DFT results

NdCoSi2 (space group Cmcm) | anisotropic Eliashberg theory in r2SCAN | anisotropic Eliashberg Tc (r2SCAN, with any spin-orbit correction): 2.5 K
Li2PdGe (space group F-43m) | r2SCAN+rVV10 | heat of formation: -0.5 eV per atom
Cu2ZnSiSe2S2 (space group Pc), temperature: 600, bands: hse06, carriers: holes, doping: 19 | r2SCAN's bands fitted to HSE06's (with spin-orbit coupling) | HSE06+SOC band gap of the bands used: 2.51 eV
BaCa2P2 (space group P-3m1) | DFT-r2SCAN | heat of formation: -1.4 eV per atom
Pt2Si (space group P-62m), (10-11) surface | DFT-r2SCAN | γ_surf: 1.6 J/m²
SnS2O6F2 (space group P21/c), (100) surface | r2SCAN+rVV10 | ionization potential: 7.0 eV
TiGaSi (space group Cmcm) | DFT-r2SCAN | modulus of rigidity: 90 GPa | elastic modulus: 219 GPa
Ba2BiNbO6 (space group R-3), (11-20) surface | r2SCAN+rVV10 | ionization potential: 5.8 eV
cubic perovskite RbPaO3 | MPB, on r2SCAN with the gap of HSE06 | minimum center-to-center spacing of two waveguides at a wavelength of 450 nm: 857 nm
LaBiO4 (space group C2/c) | DFT-r2SCAN | highest directional κL at 300 K (r2SCAN): 5.46 W/(m K)
Y5Bi4Te (space group I4/m) | r2SCAN+rVV10 | spin polarization of the current (negative for minority spin): 0.00 % | rms Fermi velocity: 7.08 10⁵ m/s | ωp,min over all directions: 3.08 eV | ρλ figure of merit: 36.5 10⁻¹⁶ Ω m² | resistivity × electron MFP, best axis: 34.7 10⁻¹⁶ Ω m² | resistivity scaling figure of merit ρ0 × λ (worst axis): 37.4 10⁻¹⁶ Ω m²
CuMnCl3 (space group R-3) | r2SCAN+U+rVV10 | heat of formation: -1.2 eV per atom
YMoN3 (space group Pna21), (100) surface | r2SCAN+rVV10 | γ_surf: 1.7 J/m²
NaCl-type ThN | the Boltzmann equation for a metal (r2SCAN, scaled by Ziman's formula, with PBEsol's spin-orbit correction) | Ziman resistivity ρe-ph at T = 77 K (r²SCAN plus SOC correction, if any): 2.69 micro-ohm cm
Li4Ni3Sn(PO4)4 (space group Pm) | r2SCAN+U | heat of formation: -2.2 eV per atom
Mg4HgS5 (space group R3m) | Boltzmann equation in the hybrid HSE06 | HSE06 BTE fraction of phonon thermal conductivity arising from intermode tunneling at 300 K: 2.16 % | max/min LTC anisotropy at 300 K (DFT-HSE06 + BTE): 6.88 | min. principal κL (300 K, BTE, HSE06): 1.58 W/(m K) | HSE06-BTE average phonon linewidth normalized by frequency at 300 K: 1.71 % | κl,avg (HSE06, T = 300 K): 7.77 W/(m K)